formula & space group & method & DOS at the Fermi level [per eV per atom] \\
\hline
Ni$_2$Sc$_2$Si & C2/c & r2SCAN meta-GGA & 0.60 \\